trigonal YZr3C2S2 (P3m1, #156) by DFT-r2SCAN → Drude plasma frequency 3.19 eV, √⟨v_F²⟩ 4.11 ×10⁵ m/s, ρ0 × λ 21.2 ×10⁻¹⁶ Ω m², lowest plasma frequency ωp 1.48 eV, largest principal plasma frequency 3.77 eV, resistivity–mean free path product along the best axis 15.8 ×10⁻¹⁶ Ω m²
Ag5Au4Zn (P-1) by DFT-r2SCAN → Drude plasma frequency 7.55 eV, √⟨v_F²⟩ 11.9 ×10⁵ m/s, ρ0 × λ 10.6 ×10⁻¹⁶ Ω m², lowest plasma frequency ωp 6.95 eV, largest principal plasma frequency 7.97 eV, resistivity–mean free path product along the best axis 9.66 ×10⁻¹⁶ Ω m²